[DFT (r2SCAN)] GaAlIn2SbAs3 (space group Pmm2, #25): mean atomic volume = 27.0 Å³ per atom